- MnTi2O6 (P42/mnm), (110) surface, on: cation, u: Mn 0.8: r²SCAN+U with 0.8 eV on Mn E_ads (NH3, metal/metalloid ion site) -1.73 eV
- trigonal YCrTeO6(10-12) surface (P-31c, no. 163), on: cation: r²SCAN E_ads (NH3, metal/metalloid ion site) -1.46 eV
- rhombohedral LuRhO3(01-12) surface (R-3, no. 148), on: cation: r²SCAN E_ads (NH3, metal/metalloid ion site) -1.62 eV
- orthorhombic NiRh2O4(103) surface (Imma, no. 74), on: cation: r²SCAN+U E_ads (NH3, metal/metalloid ion site) -1.87 eV